DFT results

crystal	symmetry	method	V_0 (MLIP-relaxed structure) [Å3/atom]	formation energy from a machine learning potential at its own optimized geometries [eV/atom]	machine-learned force field energy above the hull of competing phases at MLFF-optimised geometries [meV atom⁻¹]
Ti2RuAu	P4/mmm	the learned potential PET-MAD, at its own relaxed structure and not DFT's	15.87	-0.566	91